formula, system, functional, remark, result
OH-terminated amorphous SiO₂ (4.1 OH nm⁻²), "reaction O-H* + SiMe2(C2H4CF3)(NMe2) → O-SiMe2(C2H4CF3)* + HNMe2 (SiMe2(C2H4CF3)(NMe2) = (dimethylamino)dimethyl(3,3,3-trifluoropropyl)silane), A = 1.45 nm², P = 10 Pa", transition-state theory on HSE06-D3(BJ)//r2SCAN+rVV10, r2SCAN+rVV10 missed its lab check on sticking probabilities; one patch of a glass that a learned potential made; the saddle may be that of another motion; the slab has a lower form, "Arrhenius activation energy E_a with the adsorbed state as initial state, T = 250 °C 0.80 eV; lg(k/s⁻¹) for the reaction starting from the adsorbed state, 250 °C 3.9; common logarithm of the rate coefficient for the reverse process (per second) at 250 °C -0.7; log10 of the reaction probability per impingement at T = 250 °C -4.5"
interstitial S at the asymmetric 70° grain boundary (10 -6 -4 1)/(8 -6 -2 -9) in hcp Ru, "site ranked 25 of 76 from the most stable by a learned potential, 0.99 solute atoms per nm²", LAK + Landauer transport, the same calculation in r2SCAN missed its lab check on pure metals' clean boundaries, change in specific resistance relative to the clean grain boundary 0.096 fΩ m²; specific resistance (resistance × area) 0.861 fΩ m²; average reflection probability R for electrons incident from the (10 -6 -4 1) grain 54.9 %; average reflection probability R for electrons incident from the (8 -6 -2 -9) grain 60.3 %; Landauer conductance divided by cross-sectional area 0.6694 ×10¹⁵ S/m²
2D heterojunction of monolayer BN and polar α-In₂Se₃-structured monolayer Al₂Se₃, "√7×√7 on √3×√3 cells, rotated by 11°, the polar layer strained to fit, the polar layer's dipole towards BN, which lies on its fourfold side", r2SCAN+rVV10, not checked against measurements, valence band maximum of BN relative to that of the polar layer -1.063 eV; E_V − E_vac for BN (E_vac taken beneath the polar layer) -8.054 eV
substitutional yttrium at the Zr site in the 180° polarization domain wall lying on (010) in Pca2_1 ZrO₂, "unflipped tetragonal distortion, zero polar-layer shift across the wall, q = -1, defect at x = 0, y = 0, z = 0 of the nonpolar parent cell, areal density 1/(54 Å²) on the wall", r2SCAN+rVV10, "not checked against measurements; uncorrected for its images' field, which can attract the wall", E_b to the domain wall (positive if attractive) 0.149 eV; absolute difference in defect energy between the two domains 0.000 eV
gas-phase dissociative ionization e⁻ + Mg(NH2)(OtBu) → Mg(NH2)⁺ + OtBu + 2 e⁻, -, B2GP-PLYP-D3(BJ)//ωB97X-D3(BJ), not checked against measurements, reaction threshold energy from thermochemistry at 0 K 11.36 eV
"B-substituted GaN in the zinc blende structure, with a B cation site fraction of 2.08%", "σ = 0, single SQS configuration, Ga₄₇BN₄₈", r2SCAN+rVV10, -, cell volume normalized per cation site 22.34 Å³
3-layer stack of GaSe in AbbA BccB CbbC stacking, "stacking notation starts at the bottom, capitals mark anions", r2SCAN+rVV10, not checked against measurements, wavefunction weight on layer 2 from the bottom at the conduction band edge E_c 41 %; wavefunction weight on layer 3 from the bottom at the conduction band edge E_c 28 %
an isolated pair of neutral Cl and La atoms, "lowest electronic state found, relative to the separate atoms", scalar-relativistic ωB97M-V, not checked against measurements, interaction energy at a separation of 0.25 Å 9847.1 eV; interaction energy at a separation of 0.3 Å 6443.6 eV; interaction energy at a separation of 0.35 Å 4334.1 eV; interaction energy at a separation of 0.4 Å 3040.2 eV; interaction energy at a separation of 0.45 Å 2209.0 eV; interaction energy at a separation of 0.5 Å 1649.0 eV